First-principles data

According to LAK on r²SCAN geometries, a Zn atom (bonded to 3 O; 3.28 Å from the defect) at an O vacancy holding one H (charge -1; as H on metal; the missing O was bonded to 2 Ga and 1 Zn; nearest metals Ga at 2.0 Å, Ga at 2.2 Å, In at 2.6 Å, Zn at 2.6 Å and Ga at 3.3 Å) in low-density amorphous InGaZnO4 (5.24 g/cm³) (remark: such values missed their lab check; a learned potential made the glass; it may ionize in a larger cell; metals trap two of the electrons, and in HSE06 such forms are almost never as stable as charge +1) has a quadrupole coupling C_Q of ⁶⁷Zn of 51.7 MHz.